Calculated properties

zinc-blende InP (space group F-43m), Ir on In's site
functional: r2SCAN+rVV10
nearest-neighbour Ir–P distance, charge state -1: 2.28 angstrom
off-center distance of the Ir dopant, charge state -1: 0.12 angstrom